reaction of gaseous W(CO)6 with 4 SiH3Cl(g) to give solid WSi2, 2 SiCl2(g), 6 CO(g) and 6 H2(g)
functional: optB88-vdW//rev-vdW-DF2
remark: this method missed its lab check, putting depositions too far uphill
electronic reaction energy: 6.68 eV
reaction free energy with each gas at 1 bar (200 °C): 0.51 eV
reaction free energy with each gas at 1 bar (300 °C): -0.64 eV
reaction free energy with each gas at 1 bar (400 °C): -1.80 eV

rutile polymorph of TiO2, (110) film clamped to the lattice of RuO2, space group Cmm2, the ideal rutile cell's axes a ≤ b
functional: r²SCAN+rVV10
remark: not checked against measurements; the cell is polar, so this may be a frozen ferroelectric's response; undoped rutile TiO2 comes out much too soft
ionic polarization from formal charges: 30.6 μC/cm²

Ge [#227], γ-line for a rigid shift of 1/2[1-10] on the (111) plane, shuffle-set slip, in-plane biaxial strain of −2% (negative = compressive)
functional: r2SCAN meta-GGA
remark: not checked against measurements
unstable stacking fault energy (relaxed only along the normal): 1429 mJ/m²
fraction of the slip at the energy's maximum (relaxed only along the normal): 0.5
greatest restoring stress (relaxed only along the normal): 12.02 GPa

H2O on clean Ta(110), coverage 0.81 per nm², reacted: split into OH (on Ta) and H (on Ta), 1 O-H bond opened
functional: vdW-DF2
remark: the same calculation in r2SCAN+rVV10 missed its lab check; other products may be lower
reactive adsorption energy from the gas (negative if exothermic): -2.77 eV

the W adatom on bcc W(310), ideal cut
functional: r2SCAN meta-GGA
remark: not checked against measurements
formation energy (against the bulk): 0.32 eV

gaseous HfCl2(OH)2⁺, doublet, cation of: dichlorodihydroxohafnium
functional: ωB97X-D3(BJ)
Hirshfeld charge on the Hf atom: 1.01 e
Hirshfeld charge on each Cl atom: 0.09 e
Hirshfeld charge on each hydroxo ligand: -0.10 e
Hirshfeld spin population on the Hf atom: 0.00
Hirshfeld spin population on each Cl atom: 0.50
Hirshfeld spin population on each hydroxo ligand: 0.00

non-crystalline Si3N4 with 4.3 surface NH2 and 4.3 surface NH per square nanometer, reaction N-H* + MoCl5 → N-MoCl4* + HCl at a full inhibitor layer of benzoic acid (bound by PhCOOH + NH2* → C7H5O2* + NH3; 4.3 per nm²), less one molecule per cell,, lateral cell area 1.16 nm², under 10 Pa of gas
functional: transition-state theory on HSE06-D3(BJ)//r²SCAN+rVV10
remark: not checked against measurements; its edge-sharing tetrahedra may be unusually reactive; its electronic state is in doubt; one patch of a glass that a learned potential made; the slab has a lower form; with estimated vibrations
Arrhenius activation energy of the reaction from the adsorbed state (400 °C): 1.82 eV
log10 of the rate constant of the reaction from the adsorbed state in s⁻¹ (400 °C): -2.9

hexagonal Laves phase WBe2, r2SCAN-relaxed structure
functional: HSE06 + Boltzmann transport with a constant mean free path
remark: the same calculation in r2SCAN missed its lab check; the mean Hall coefficient's sign depends on the scattering that is assumed
apparent carrier density from the size of the mean Hall coefficient at 295 K: 1.10 ×10²² cm⁻³
Hall mobility at 295 K per nm of mean free path: 2.85 cm²/(V s)

dimerized Si(100) (2×1) with a monolayer of H, one on each dimer atom, B atom (in B2H5; bonded to 4 H and B) of the adsorbed product of the step Si-H* + B2H6 → Si-B2H5* + H2, adsorbed at a surface density of 0.85 × 10¹⁴ per cm²
functional: HSE06 ΔSCF on r²SCAN+rVV10 geometries
remark: its lab check passed, but had no case like this; the product may have lower forms; less sure, as electrons probably drifted into a level that the hole pulls down
core-level B 1s binding energy (from the vacuum level of the adsorbate-free surface, calibrated to one measured line): 194.69 eV

HfO2(-111) (monoclinic, clean surface), ordered monolayer of the thiol C6H5F9S (R-SH → RS* + H*, R = 1H,1H,2H,2H-perfluorohexyl, H* on a surface anion), areal density 3.44 nm⁻², 3-molecule supercell
functional: rev-vdW-DF2
remark: not checked against measurements; protons moved, so the layer isn't quite the equation's product
reaction energy per molecule (from the uncoated surface and the gas, negative if favourable): -1.74 eV
reaction energy per area (from the uncoated surface and the gas, negative if favourable): -6.0 eV/nm²

GeBr3 + I channel of gas-phase GeBr3I dissociation
functional: ωB97M-V//ωB97X-D3(BJ)
remark: not checked against measurements
bond dissociation energy at 0 K: 2.31 eV

monoclinic Ga2O3, N substitutional on O, 1 × 10²⁶ m⁻³ uncharged defects, 1 unpaired electron each, on triply coordinated O sites with two tetrahedrally coordinated Ga neighbors
functional: r²SCAN + T-matrix and Boltzmann transport
remark: this method missed its lab check; leaves out scattering by the defect's spin or reorientation
mean phonon-defect scattering rate from the force-constant change alone (1.5 THz): 0.095 ns⁻¹
mean phonon-defect scattering rate from the force-constant change alone (2 THz): 0.32 ns⁻¹
mean phonon-defect scattering rate from the force-constant change alone (3 THz): 1.3 ns⁻¹
mean phonon-defect scattering rate from the force-constant change alone (4 THz): 6.8 ns⁻¹
mean phonon-defect scattering rate from the force-constant change alone (6 THz): 22 ns⁻¹

CHOH adsorbed on (110)-oriented molybdenum after prior adsorption of 2.3 C₅H₅ groups per nm², periodic surface cell of 1.75 square nanometres
functional: rev-vdW-DF2
remark: this method missed its lab check on clean surfaces; an adsorbed state may be short-lived; the clean surface's cell may differ in width
change in adsorption energy from the clean surface (positive if weaker): -0.02 eV

Na2Tl [#20], r²SCAN meta-GGA geometry, axes labelled b, c, a from longest to shortest
functional: PBEsol + Boltzmann transport with a constant mean free path
remark: not checked against measurements
transverse orbital magnetoresistance Δρ/ρ (averaged over three axes, with field times mean free path at 100 T nm): 6.2 %
transverse orbital magnetoresistance Δρ/ρ (averaged over three axes, with field times mean free path at 1000 T nm): 160 %
longitudinal orbital magnetoresistance Δρ/ρ (averaged over three axes, with field times mean free path at 100 T nm): 2.5 %
longitudinal orbital magnetoresistance Δρ/ρ (averaged over three axes, with field times mean free path at 1000 T nm): 28 %

cleavage of fluorine from surface-bound SiF2I, with SiFI and F both staying adsorbed, on CoSi2(111) terminated by silicon
functional: rev-vdW-DF2
remark: this method missed its lab check
activation barrier from the adsorbed reactant: 0.54 eV

Si2H6(ads) → 2 SiH3(ads) on Rh(111) with 9.9 preadsorbed Si atoms per nm², periodic surface cell of 1.01 square nanometres
functional: RPBE//rev-vdW-DF2
remark: the reactant is unbound in this method, so this means little
activation barrier from the adsorbed reactant: 0.71 eV

Os [P63/mmc], slip by 1/3[1-100] on (0001), under 2% tensile biaxial strain in the plane
functional: r2SCAN meta-GGA
slip vector length: 1.612 Å

one Al atom adsorbed on free-standing monolayer graphene with a pentagon-heptagon grain boundary of tilt angle 21.8°
functional: r²SCAN+rVV10
remark: not checked against measurements
barrier to pass through the sheet from where it lands: 5.22 eV

cleavage of the W–O bond by aqueous OH⁻ in the WO2(OH)-OWO2OH cluster model of WO3, 1 further explicit water, etchant at 1 mol/L, hydrolysis
functional: ωB97M-V/SMD//B3LYP-D4
remark: this method missed its lab check; the metal has fewer neighbors than in many solids, so may react far more easily than its film; the metal may hold too few waters; with so few waters the separated reactants lie too high, so the etchant seems too reactive; ωB97M-V's barriers on metals are below measured ones; forms with a further bridge, which can be much lower, were left out
gas-phase electronic part of the Gibbs energy barrier at 25 °C: -27.8 kJ/mol
continuum solvation part of the Gibbs energy barrier at 25 °C: 40.0 kJ/mol
zero-point part of the Gibbs energy barrier at 25 °C: -7.5 kJ/mol
thermal enthalpy part of the Gibbs energy barrier at 25 °C: -0.5 kJ/mol
entropic (-TΔS) part of the Gibbs energy barrier at 25 °C: 1.6 kJ/mol

gaseous AlH3(NH3), name: amminetrihydridoaluminium
functional: ωB97X-D3(BJ)
Hirshfeld charge on the Al atom: 0.26 e
Hirshfeld charge on each lone H on the central Al: -0.20 e
Hirshfeld charge on the ammine ligand: 0.32 e

a-In–Ga–Zn–O with cation ratio In:Ga:Zn = 2:1:1, O atom (bonded to 1 In, 1 Ga and 2 Zn; 2.81 Å from the defect) at an O vacancy holding one H (charge +1; as H on metal; the missing O was bonded to 2 In and 2 Zn; nearest metals Zn at 2.0 Å, In at 2.2 Å, In at 2.2 Å, Zn at 2.5 Å and Zn at 3.5 Å)
functional: r2SCAN meta-GGA
remark: not checked against measurements; a learned potential made the glass; without the cell's charged background, about 0.2 eV higher per unit of positive charge; with the core hole its sign may differ
initial-state O 1s binding-energy shift (relative to its element's mean in the defect-free film): 0.68 eV
initial-state O 1s binding-energy shift (relative to the same atom without the defect): 0.25 eV

Ti [#194], substitutional Si
functional: PBEsol on r²SCAN geometries
remark: not checked against measurements
solution energy (against bulk Si): -1.68 eV

baddeleyite (ZrO2), Zr vacancy, M_tot = 1 μ_B at q = -1, M_tot = 0 μ_B at q = -2, metastable state at q = -1
functional: DD-r²SCAN
remark: one charge is never the lowest (negative U); the host also self-traps holes; from an extrapolated curve; such barriers missed their lab check, and real ones can be far lower
classical capture barrier from the configuration-coordinate curves (hole capture at charge -2): 0.15 eV

fluorinated α-Al2O3(0001) with 15.3 F/nm², ligand transfer F* + GeCl4 → Cl* + GeFCl3, which hands Cl to a top Al atom (originally bonded to 3 O and 3 F), in-plane supercell area: 1.37 nm2
functional: r²SCAN+rVV10
remark: not checked against measurements; a surface atom is also pulled from its site; the product has a lower form
reaction energy (from the separated reactants to the separated products): 2.94 eV
desorption energy of the gaseous product: 0.72 eV